DFT results

Si–O scission (cluster: Si(CH3)3-OSiH3, model for: low-k SiCOH, etchant: aq. F⁻), with 3 extra explicit water molecules and 1 M etchant, via an associative route; ωB97M-V/C-PCM//B3LYP-D4 (remark: this method missed its lab check); Gibbs energy of activation at 25 °C taken as the largest increase from the reactants or any preceding minimum 83.8 kJ/mol; log10 of the per-bond transition state theory rate in s⁻¹ at 25 °C in 1 M etchant -1.9
Si–Si oxidation in Si(SiH3)(OH)2–SiH3 (Si cluster model) by CH3COOOH(aq), 3 additional explicit water molecules, 1 M etchant, stepwise oxidation, alternative to the lowest pathway found; PBE0-D3(BJ)/SMD//B3LYP-D4 (remark: this method missed its lab check; rough, as a constrained structure stands in for a saddle); Gibbs energy of activation at 25 °C taken as the largest increase from the reactants or any preceding minimum 77.7 kJ/mol